At the PBEsol on HSE06 geometries level, a Si dangling bond (backed by three N) with Sb in place of the Si (charge 0; 6.6 Å into the amorphous Si3N4 from the interface; nearest its centre are Sb at 0.0 Å, N at 2.1 Å and N at 2.1 Å) in a stack of SiO$_{2}$ over Si$_{3}$N$_{4}$ (remark: atoms' shifts narrowly missed their lab check; one small model of the interface) shows a change in N 1s binding energy on introducing the defect (initial-state model, single atom, lower in value of 2 kinds of site 2.1 Å from the defect centre) of -0.16 eV, a defect-induced N 1s core-level binding energy shift (initial-state approximation, single atom at 2.1 Å from the defect centre, higher-valued of 2 groups there) of -0.06 eV, a defect-induced N 1s BE shift in the initial-state approximation (one atom, 2.2 Å from the defect center) of -0.13 eV, a defect-induced N 1s BE shift in the initial-state approximation (one atom, 2.6 Å from the defect center) of 0.40 eV, a defect-induced N 1s BE shift in the initial-state approximation (one atom, 2.7 Å from the defect center) of 0.25 eV and a change in Si 2p binding energy on introducing the defect (initial-state model, single atom, lower in value of 2 kinds of site 2.9 Å from the defect centre) of -0.16 eV.
At the PBEsol on r²SCAN geometries level, interstitial F (2.4 Å into the electrode from the electrode's outer plane; nearest its centre are F at 0.0 Å, Ti at 2.1 Å and Ti at 2.2 Å) in a stack of MIM structure with a monoclinic ZrO$_{2}$(010) dielectric, TiN(001) electrodes and 5.5 × 10¹⁴ cm⁻² of excess O (remark: atoms' shifts narrowly missed their lab check; one small model of the interface; includes a wider rearrangement of the stack; atoms move off their sites) shows a mean initial-state N 1s core-level shift (CLS) in binding energy due to the defect for 2 atoms at 2.8 Å from its centre (lower in value of 2 inequivalent sets there) of -0.02 eV, a defect-induced N 1s core-level binding energy shift (initial-state approximation, single atom at 2.8 Å from the defect centre, higher-valued of 2 groups there) of 0.31 eV, a change in N 1s binding energy on introducing the defect (initial-state model, single atom, lower in value of 2 kinds of site 2.9 Å from the defect centre) of -0.09 eV, a defect-induced N 1s XPS binding energy shift in the initial-state approximation, averaged over the 2 atoms forming the higher-valued of 2 sets located 2.9 Å from the center of the defect of 0.05 eV, a change in N 1s binding energy on introducing the defect (initial-state model, single atom, lower in value of 2 kinds of site 3.0 Å from the defect centre) of -0.11 eV and a defect-induced N 1s core-level binding energy shift (initial-state approximation, single atom at 3.0 Å from the defect centre, higher-valued of 2 groups there) of 0.02 eV.
According to PBEsol on HSE06 geometries, interstitial H (charge +1; 2.2 Å into the GaN from the interface at the Ga face (0001) of GaN; nearest its centre are H at 0.0 Å, N at 1.0 Å and Ga at 2.0 Å) in a stack of (0001) GaN capped with Al$_{2}$O$_{3}$ (remark: atoms' shifts narrowly missed their lab check; one small model of the interface; the glass has partly ordered) has a defect-induced N 1s BE shift in the initial-state approximation (one atom, 1.0 Å from the defect center) of 0.75 eV, a defect-induced Ga 2p BE shift in the initial-state approximation (one atom, 2.0 Å from the defect center) of 1.23 eV, a defect-induced Ga 2p BE shift in the initial-state approximation (one atom, 2.3 Å from the defect center) of 0.35 eV, a defect-induced Ga 2p BE shift in the initial-state approximation (one atom, 2.4 Å from the defect center) of 0.39 eV, a defect-induced N 1s BE shift in the initial-state approximation (one atom, 2.5 Å from the defect center) of 0.67 eV and a defect-induced Ga 2p BE shift in the initial-state approximation (one atom, 2.6 Å from the defect center) of 0.45 eV.
According to PBEsol on HSE06 geometries, an N vacancy (charge +1; 3.9 Å into the GaN from the interface at the Ga face (0001) of GaN; nearest its centre are Ga at 1.9 Å, Ga at 1.9 Å and Ga at 2.0 Å) in a stack of SiO$_{2}$/GaN stack with interfaces on the polar GaN faces (remark: atoms' shifts narrowly missed their lab check; one small model of the interface) has a defect-induced N 1s XPS binding energy shift in the initial-state approximation, averaged over the 2 atoms forming the higher-valued of 2 sets located 3.2 Å from the center of the defect of 0.55 eV, a defect-induced Ga 2p BE shift in the initial-state approximation (one atom, 3.2 Å from the defect center) of 0.40 eV and a defect-induced N 1s BE shift in the initial-state approximation (one atom, 3.3 Å from the defect center) of 0.56 eV.
At the PBEsol on HSE06 geometries level, an N dangling bond (backed by three Al) (charge -1; 1.3 Å into the Al0.25Ga0.75N from the interface at the N face (000-1) of Al0.25Ga0.75N; nearest its centre are N at 0.0 Å, Al at 1.8 Å and Al at 1.8 Å) in a stack of (0001) Al$_{0.25}$Ga$_{0.75}$N capped with Al$_{2}$O$_{3}$ (remark: atoms' shifts narrowly missed their lab check; one small model of the interface; the glass has partly ordered) shows a defect-induced N 1s BE shift in the initial-state approximation (one atom, 0.0 Å from the defect center) of -2.11 eV, a mean initial-state Al 2p core-level shift (CLS) in binding energy due to the defect for 2 atoms at 1.8 Å from its centre (lower in value of 2 inequivalent sets there) of -0.86 eV, a defect-induced Al 2p core-level binding energy shift (initial-state approximation, single atom at 1.8 Å from the defect centre, higher-valued of 2 groups there) of -0.79 eV, a defect-induced Al 2p BE shift in the initial-state approximation (one atom, 2.7 Å from the defect center) of -0.35 eV, a defect-induced N 1s core-level binding energy shift (initial-state approximation, mean of 3 atoms at 2.9 Å from the defect centre) of -0.57 eV and a defect-induced N 1s BE shift in the initial-state approximation (one atom, 3.1 Å from the defect center) of -0.38 eV.
At the PBEsol on HSE06 geometries level, interstitial H (charge +1; 4.2 Å into the amorphous Si3N4 from the interface; nearest its centre are H at 0.0 Å, N at 1.0 Å and N at 2.1 Å) in a stack of (001)Si/Si$_{3}$N$_{4}$ structure (remark: atoms' shifts narrowly missed their lab check; one small model of the interface) shows a defect-induced N 1s BE shift in the initial-state approximation (one atom, 3.2 Å from the defect center) of 0.28 eV, a defect-induced Si 2p BE shift in the initial-state approximation (one atom, 3.4 Å from the defect center) of 0.76 eV and a defect-induced N 1s BE shift in the initial-state approximation (one atom, 3.4 Å from the defect center) of 0.76 eV.